DFT results

Task: estimate the r2SCAN meta-GGA result for LaY14In (space group Amm2).
Answer: calculated VBM–CBM gap 0.00 eV

Q: What does HSE06 hybrid DFT give for AlRhTiMg (space group F-43m)?
A: The calculated VBM–CBM gap is 1.10 eV.

Task: estimate the r²SCAN+rVV10 result for C2H7CuNO6P2 (space group P21/c).
Answer: calculated VBM–CBM gap 1.82 eV

Task: estimate the GW (G0W0@r²SCAN) result for Sr3P3N7 (space group P2/c).
Answer: calculated VBM–CBM gap 5.15 eV